DFT results

[r²SCAN] Rh (rhodium metal): density = 12.46 g/cm³, formation energy ΔEcp relative to the most competing phases = 0 meV per atom, cohesive energy per atom = 5.44 eV atom⁻¹, density of states at the Fermi level = 1.24 per eV per atom [experiment: density = 12.42 g/cm³ (293 K, X-ray), cohesive energy = 5.76 eV per atom (heat of sublimation)]
[r²SCAN] Au4 Cr1 (space group I4/m, #87): density = 16.31 g/cm³, formation energy ΔEcp relative to the most competing phases = -5 meV per atom, cohesive energy per atom = 3.49 eV atom⁻¹, density of states at the Fermi level = 0.25 per eV per atom
[r²SCAN] As1 Ca1 P2 (space group P1̄, #2): density = 3.44 g/cm³, formation energy ΔEcp relative to the most competing phases = 39 meV per atom, cohesive energy per atom = 3.62 eV atom⁻¹, density of states at the Fermi level = 0.02 per eV per atom
[r²SCAN] NbRu6Ga5 (space group Cmmm): density = 10.48 g/cm³, formation energy ΔEcp relative to the most competing phases = -21 meV per atom, cohesive energy per atom = 5.30 eV atom⁻¹, density of states at the Fermi level = 0.66 per eV per atom
[r²SCAN] In1 Ni1 Sm1 (space group P6̄2m, #189): density = 8.64 g/cm³, formation energy ΔEcp relative to the most competing phases = 3 meV per atom, density of states at the Fermi level = 0.94 per eV per atom
[r²SCAN] Ca1 Li1 Si2 (space group Pnma, #62): density = 2.13 g/cm³, formation energy ΔEcp relative to the most competing phases = -14 meV per atom, cohesive energy per atom = 3.70 eV atom⁻¹, density of states at the Fermi level = 0.35 per eV per atom
[GGA-PBEsol] N1 Ta1 Ti1 (space group Pmn2₁, #31): density = 10.76 g/cm³, formation energy ΔEcp relative to the most competing phases = 36 meV per atom, density of states at the Fermi level = 0.30 per eV per atom
[GGA-PBEsol] Mg1 N4 Zr3 (space group I4/mmm, #139): density = 6.41 g/cm³, formation energy ΔEcp relative to the most competing phases = 12 meV per atom, density of states at the Fermi level = 0.22 per eV per atom
[r²SCAN] Cd2GeAs4 (space group Pnma): density = 5.72 g/cm³, formation energy ΔEcp relative to the most competing phases = 2 meV per atom, cohesive energy per atom = 2.65 eV atom⁻¹
[r²SCAN] olivine-type Mg₂SiS₄ (space group Pnma, #62): density = 2.44 g/cm³, formation energy ΔEcp relative to the most competing phases = -45 meV per atom, cohesive energy per atom = 4.16 eV atom⁻¹
[r²SCAN] La5Pd5Cu2 (space group C2/m): density = 7.97 g/cm³, formation energy ΔEcp relative to the most competing phases = 41 meV per atom, cohesive energy per atom = 4.67 eV atom⁻¹, density of states at the Fermi level = 0.61 per eV per atom
[r²SCAN] Hf2 Mo3 Si4 (space group Pnma, #62): density = 9.09 g/cm³, formation energy ΔEcp relative to the most competing phases = -34 meV per atom, cohesive energy per atom = 6.05 eV atom⁻¹, density of states at the Fermi level = 0.48 per eV per atom
[r²SCAN+U] Cu15 Lu16 Nb1 O48 (space group P1̄, #2): density = 8.77 g/cm³, formation energy ΔEcp relative to the most competing phases = 82 meV per atom
[r²SCAN] Ac3 In1 Pt8 (space group R3m, #160): density = 15.86 g/cm³, formation energy ΔEcp relative to the most competing phases = 46 meV per atom, cohesive energy per atom = 5.84 eV atom⁻¹, density of states at the Fermi level = 0.44 per eV per atom
[r²SCAN+rVV10] Ca4SnS5 (space group I4/mmm): density = 3.15 g/cm³, formation energy ΔEcp relative to the most competing phases = 27 meV per atom, cohesive energy per atom = 4.83 eV atom⁻¹
[r²SCAN] P1 Ru1 W1 (space group Pnma, #62): density = 13.02 g/cm³, formation energy ΔEcp relative to the most competing phases = 58 meV per atom, cohesive energy per atom = 6.25 eV atom⁻¹, density of states at the Fermi level = 0.70 per eV per atom
[r²SCAN] Ba1 Ge2 Ru2 (space group Fddd, #70): density = 7.45 g/cm³, formation energy ΔEcp relative to the most competing phases = -125 meV per atom, cohesive energy per atom = 5.02 eV atom⁻¹, density of states at the Fermi level = 0.27 per eV per atom
[r²SCAN] Br4 S9 V4 (space group P4/nmm, #129): density = 3.04 g/cm³, formation energy ΔEcp relative to the most competing phases = -35 meV per atom, cohesive energy per atom = 3.88 eV atom⁻¹
[r²SCAN] MnGaB (space group Cmmm): density = 6.43 g/cm³, formation energy ΔEcp relative to the most competing phases = 86 meV per atom, density of states at the Fermi level = 0.27 per eV per atom
[r²SCAN] Au1 Ho1 In1 (space group P6̄2m, #189): density = 11.80 g/cm³, formation energy ΔEcp relative to the most competing phases = -64 meV per atom, density of states at the Fermi level = 0.32 per eV per atom
[r²SCAN] wolframite-type GaTaO4 (space group P2/c): density = 8.22 g/cm³, formation energy ΔEcp relative to the most competing phases = -15 meV per atom, cohesive energy per atom = 6.38 eV atom⁻¹
[r²SCAN] geikielite (magnesium metatitanate) (space group R3̄, #148): density = 3.90 g/cm³, formation energy ΔEcp relative to the most competing phases = -20 meV per atom, cohesive energy per atom = 6.22 eV atom⁻¹ [experiment: density = 3.91 g/cm³ (hexagonal)]
[r²SCAN] cubic strontium fluoride (space group Fm3̄m, #225), spin-unpolarized: density = 4.30 g/cm³, cohesive energy per atom = 5.41 eV atom⁻¹ [experiment: SrF2 (Fm-3m): density = 4.24 g/cm³ (theoretical full density), cohesive energy = 5.324 eV per atom]
[r²SCAN+rVV10] Al1 As1 Se3 (space group Cmc2₁, #36): density = 4.57 g/cm³, formation energy ΔEcp relative to the most competing phases = 50 meV per atom, cohesive energy per atom = 3.50 eV atom⁻¹